| Crystal | Space group | Case | Method | Result | expt. |
|---|---|---|---|---|---|
| Bi₂Ti₂O₇ | Cc | - | r2SCANh | static dielectric constant ε0 60.2 | Bi2Ti2O7 (Fd-3m): static permittivity = 104 |
| Ba₈Bi₃C₆H₆Te₃I₄F₁₅ | P3 | - | HSE06 | computed smallest valence-to-conduction band separation at the same k-point 1.79 eV | - |
| WAl4 | Cm | - | r2SCAN, from the optical spectrum | Drude plasma energy ħω_p 2.25 eV | - |
| PtIr₂OsP₄Te₄ | P1 | temperature: 300 | r2SCAN | κph ∥ c (300 K, BTE, r2SCAN) 24.87 W m-1 K-1; r2SCAN gain in phonon thermal conductivity at 300 K with all elements monoisotopic 6.5 % | - |
| GaAl₄N₅ | R3m | temperature: 300, grain: 20, mass of: Ga, mass: 27.0 | Boltzmann equation in PET-MAD, on a structure that the potential relaxed and DFT didn't, with Ga's mass set to 27 | off-diagonal share of the phonon thermal conductivity at 300 K (BTE, machine-learned force field, mass of one atomic species changed) 0.63 %; four-phonon scattering fraction for heat-carrying phonons at 300 K (BTE, MLIP, one element's mass changed) 2.1 %; Λ50 at 300 K (phonon BTE, MLIP, mass of one element changed) 171.5 nm; κ_lat(300 K) along the a axis from the BTE with MLIP force constants and mass substitution on one element 241.52 W m-1 K-1; κL along b at 300 K (BTE, MLIP, one element's mass modified) 241.52 W m-1 K-1; phonon thermal conductivity in the c direction at 300 K from the Boltzmann transport equation using a machine-learned interatomic potential, with one element's mass altered 192.56 W m-1 K-1 | - |
| TlSb | Pm-3m | - | r2SCAN+rVV10 | crystal density 9.57 g/cm^3; ΔE vs. competing phases 215 meV per atom; atomization energy per atom 2.38 eV/atom; total DOS at the Fermi energy 0.54 per eV per atom | - |
| Cu₃Au₃Ta₂Te₈ | R3m | temperature: 600, bands: hse06, carriers: electrons, doping: 19 | AMSET without the carriers' screening of phonons (r2SCAN's bands fitted to HSE06's, with spin-orbit coupling) | S (AMSET, ne = 10¹⁹ cm⁻³, T = 600 K) -498 μV/K; (S²σ)_max along the best-performing axis (n-type, T = 600 K, AMSET) 16.8 μW/(cm K²); best-to-worst-axis S²σ ratio at 600 K from AMSET, at the electron concentration that maximizes the best-axis S²σ 1.3; peak n-type ZT at 600 K with an assumed lattice thermal conductivity 0.73 | - |
| Ge2SbSe2 | R3m | - | HSE06+D3 | E_f -0.16 eV/atom | - |